We ran vdW-DF-cx on gamma-MoC (P-6m2) and found that its volume per atom is 10.3 Å³ per atom. We ran rev-vdW-DF2 on monoclinic diarsenic tritelluride (+1% uniaxial strain parallel to [001]) and found that its strain energy is 0.307 meV atom⁻¹ and its axial stress under uniaxial loading (tensile positive) is 0.365 GPa. We ran EAM (force field) on intermetallic Ni₈AgAu (P2/m) and found that its volume per atom is 12.4 Å³ per atom. When MgMnZn (P4/nmm) is calculated with r2SCAN (remark: doubtful: a missing or small moment may come from starting with too little spin, or none), the formation energy per atom is 0.20 eV atom⁻¹.